Computed values

IrPTe (P21/c), C substituting for P, 1 in 8 by r2SCAN => a-axis lattice constant 6.267 Å, length of lattice vector b 6.036 Å, unit cell dimension c 6.208 Å, ⟨dNN⟩ (dopant site, 4-fold coordination) 2.278 Å, change in average atomic volume -2.081 %
Ag5CuAl4 (Pm), neutral Ag vacancy (site 3 of 5), 40-atom cell, from the pure elements by PBEsol => E_form 0.58 eV
Ti2ZrScP2(100) surface (I4mm), 5.5 Å film by HSE12s (remark: doubtful: it includes the strain energy of another functional's geometry) => specific surface energy 2.07 J m-2
AlGaPAs (Pmm2), neutral Al antisite on the P site (Al_{P}), 32-atom cell by r2SCAN => average nearest-neighbor outward relaxation at the defect site 0.119 Å, maximum host-atom displacement 0.212 Å
Re3HfS4Te4 (R3m) by r2SCAN => a-axis lattice constant 7.046 Å, unit cell dimension c 19.41 Å
γ-GaSe (R3m), substitutional Ca impurity at the Ga site (Ca_{Ga}) (site 1 of 2), 1 in 14 by LDA (remark: doubtful: it includes the strain energy of another functional's geometry) => energy of substitution -0.79 eV
La2CaP (R-3m) by HISS+SOC => electronic DOS in a window of about ±0.2 eV centered on the Fermi energy 1.147 states/eV per atom, average electron speed at the Fermi level 2.240 10⁵ m/s
SnNiCuAg(010) surface (Ama2), 8.9 Å film by HSEsol (remark: doubtful: it includes the strain energy of another functional's geometry) => specific surface energy 1.01 J m-2
Y2BaO4 (Fd-3m), neutral interstitial Y (Y_{i}), 28-atom cell by HISS => calculated HOMO-LUMO gap 0.000 eV
Zr3S5Te, P substituting for S (site 1 of 2) in a sheet, 1 in 20 by r2SCAN => vacuum work function 6.35 eV
Cu5LaBa2S6 (C2/m), neutral Xe at an interstitial site (Xe_{i}), 42-atom cell, from the pure elements by HSE06 (remark: doubtful: it includes the strain energy of another functional's geometry) => E_form 5.96 eV
Sn4SiCGe4 (P1) by PET-MAD-S 1.6 (machine-learned potential) => shear modulus (VRH average) 39.79 GPa, Young's modulus (Voigt–Reuss–Hill average) 99.85 GPa, max. Γ phonon freq. (computed cell) 676.4 1/cm, enthalpy of mixing ΔH_mix from the I-4 end members Si5CGe4 and Sn5CGe4 8.835 meV per atom, polycrystalline Poisson's ratio ν (Hill average) 0.255, estimated Vickers hardness (empirical correlation) 6.009 GPa
MgHg2ZnTe4 (R3m), (11-20) surface, 6.8 Å film by r²SCAN+D4 (remark: doubtful: it includes the strain energy of another functional's geometry) => specific surface energy 0.32 J m-2
Zn4Eu2SiGe3 (Amm2) by PBEsol+D3(BJ)+U => magnetic moment 1.41 μB per atom
Ga3AlTe10 (P1) by r²SCAN0 => calculated E_gap 1.70 eV
CdI2, sheet by HSE06 => electron affinity (EA) 3.55 eV
Hg2CdSTe2(100) surface (Imm2), 6.7 Å film by HSE06 => electron affinity (EA) 4.20 eV
Bi2NiAu (P-3m1), neutral Bi monovacancy (V_{Bi}), 36-atom cell, from the pure elements by LDA (remark: doubtful: it includes the strain energy of another functional's geometry) => E_form 2.02 eV
B2 AlRu, substitutional Lu impurity at the Ru site (Lu_{Ru}), 1 in 16 by LDA => electronic DOS in a window of about ±0.4 eV centered on the Fermi energy 0.766 states/eV per atom
Ru7Lu4Ge6 (Im-3m), neutral Lu monovacancy (V_{Lu}), 34-atom cell, from the pure elements by r²SCAN+SOC (remark: doubtful: it includes the strain energy of another functional's geometry) => E_form 4.69 eV
TiMnGa4 (P4/mmm), Hf substituting for Ti, 1 in 4 by r²SCAN+rVV10 => electronic DOS in a window of about ±0.4 eV centered on the Fermi energy 0.263 states/eV per atom
In2Ir2La(100) surface (I4/mmm), 6.4 Å film by HSE06 => electronic DOS in a window of about ±0.2 eV centered on the Fermi energy 0.615 states/eV per atom
PtTeSeS3 (P1) by rVV10 => electronic DOS in a window of about ±0.4 eV centered on the Fermi energy 0.279 states/eV per atom, shear modulus (VRH average) 16.48 GPa, Young's modulus (Voigt–Reuss–Hill average) 42.41 GPa, enthalpy of mixing ΔH_mix from the C2/m end members PtTeSe4 and PtTeS4 6.111 meV per atom, polycrystalline Poisson's ratio ν (Hill average) 0.287
Co3Fe4 (R-3m) by PBEsol => cell volume per atom 11.0 Å^3/atom